{"compound": "intermediate of the gas-phase ligand exchange NbCp(CO)4 + AlCl3 → NbCl(CO)4 + AlCpCl2", "system": "singlet, with both the reactant and the product bonds", "method": "ωB97X-D3(BJ)", "r_Nb–C (bond cleaved in the reaction) [Å]": 2.72, "MBO of the Nb–C bond that breaks in the reaction": 0.51, "r_Al–Cl (bond cleaved in the reaction) [Å]": 2.19, "MBO of the Al–Cl bond that breaks in the reaction": 0.82, "r(Nb–Cl) for the bond made in the reaction [Å]": 2.61, "Mayer bond order of the Nb–Cl bond formed in the reaction": 0.48}
{"compound": "product complex of the gas-phase protolysis NbCp(CO)4 + HCl → NbCl(CO)4 + CpH", "system": "in the singlet electronic state", "method": "ωB97X-D3(BJ)", "r_Nb–C (bond cleaved in the reaction) [Å]": 2.30, "MBO of the Nb–C bond that breaks in the reaction": 2.50, "r_H–Cl (bond cleaved in the reaction) [Å]": 2.73, "MBO of the H–Cl bond that breaks in the reaction": 0.00, "r(Nb–Cl) for the bond made in the reaction [Å]": 2.55, "Mayer bond order of the Nb–Cl bond formed in the reaction": 0.95}